- titanite-type CaGe2O5 (C2/c), Ir substituting for Ca, 1 in 4: DFT (r2SCAN) net spin moment of the cell 1 μB, largest spin moment on one atom 0.596 μB
- CaIr3RhSr (R3m): PET-MAD-S 1.6 (machine-learned potential) transverse speed of sound in a polycrystal 2.101 km/s, elastic Debye temperature 266.1 K
- CrS5SeTa2 (Cm): HSE06+D3(BJ) density of states within about 0.4 eV of the Fermi level 0.209 states/eV per atom, spin polarisation near the Fermi level -99.49 %, largest spin moment on one atom 2.594 μB
- Ge2SiSr5 (I4/mcm), neutral nitrogen at an interstitial site (N_i), 32-atom cell: hybrid DFT (HSE06) density of states within about 0.4 eV of the Fermi level 0.469 states/eV per atom
- K2IrO4 (C2/m), (001) surface, 5.8 Å film: DFT-LDA (remark: doubtful: the smearing may have much effect on the result) net magnetic moment 0.13 μB/atom
- KAsS3 (P1), Cl substituting for S (2-fold site), 1 in 18: hybrid DFT (HSE06) computed widest gap near the Fermi level 1.803 eV, computed gap between filled and empty levels 1.036 eV, net spin moment of the cell 1 μB, largest spin moment on one atom 0.230 μB
- Hf2S4Se2V (C2/m), free-standing 2D crystal, 1 layer: r2SCAN+D3(BJ) net magnetic moment 0.11 μB/atom
- Ag2AlMn2S6, (010) slab, about 10 Å thick (on the ordered crystal's own axes), with Te for the outermost S: DFT (PBEsol) net magnetic moment 0.39 μB/atom
- Mn3Sb2 (R-3m), (10-11) surface, 13.4 Å film: PBEsol+DMFT largest lasting moment of a d shell in the paramagnet 2.923 μB, largest instantaneous moment of a d shell 3.241 μB
- YAgCuIn (F-43m), (110) surface, 7.1 Å film: DFT (r2SCAN) surface energy 1.17 J/m2
- Mg2Pd2Sc (P-3m1), silver-on-magnesium substitution (Ag_Mg), 1 in 12: SevenNet-l3i5 (machine-learned potential) substitution energy 0.27 eV
- Mg2Pd9Ti (P4/mmm), neutral titanium antisite on the palladium site (Ti_Pd) (site 1 of 4), 48-atom cell: r2SCAN+D3(BJ) density of states within about 0.4 eV of the Fermi level 0.680 states/eV per atom
- InK2O4Sc (P2/m), nitrogen-on-oxygen substitution (N_O) (next to 2 In and 1 Sc), 1 in 16: r2SCAN0 computed widest gap near the Fermi level 3.574 eV, computed gap between filled and empty levels 3.574 eV, net spin moment of the cell 1 μB, largest spin moment on one atom 0.585 μB
- I6MnSbTl (P312), (11-20) facet, 15.0 Å film: hybrid DFT (HSE06) mean distance to the nearest neighbour 2.878 Å, distance between the film's outermost nuclei 14.53 Å, shortest distance between two atoms 2.671 Å
- AlB2-type yttrium diboride, gallium-on-boron substitution (Ga_B), 1 in 16: DFT (r2SCAN) density of states within about 0.4 eV of the Fermi level 0.299 states/eV per atom
- barium aluminum oxide (BaAl2O4) (Ama2): DD-PBE0 computed widest gap near the Fermi level 7.022 eV, computed gap between filled and empty levels 7.022 eV; vs expt.: BaAl2O4 (P63): band gap = 5.8 eV (approximate)
- AlMgZr (P-62m), (10-10) facet, 6.8 Å film: DFT (PBEsol) surface energy 1.63 J/m2
- Mo13Ti3 (Amm2), vanadium-on-molybdenum substitution (site 6 of 7), 1 in 26: optB88-vdW (remark: doubtful: it includes the strain energy of another functional's geometry) substitution energy -0.04 eV
- Y2Ni3 (Cmce), (110) surface, 8.8 Å film: HSE12s (remark: doubtful: it includes the strain energy of another functional's geometry) surface energy 1.47 J/m2
- C4MoNbTi6 (R3m), neutral hydrogen at an interstitial site (H_i), 24-atom cell, from the pure elements: DFT (PBEsol) formation energy -0.98 eV
- Ag2CuZn3 (Cmmm), (010) surface, 12.6 Å film: hybrid DFT (HSE06) (remark: doubtful: it includes the strain energy of another functional's geometry) surface energy 1.06 J/m2
- PdPt5Zn4 (P4/mmm), (110) facet, 7.9 Å film: PET-OMat-S (machine-learned potential) surface energy 1.49 J/m2
- Fe2NiPt3 (P4/mmm), (110) facet, 5.7 Å film: DFT (r2SCAN) net magnetic moment 1.48 μB/atom
- VIrCuGa (F-43m), (110) surface, 10.5 Å film: DFT (PBEsol) work function 4.81 eV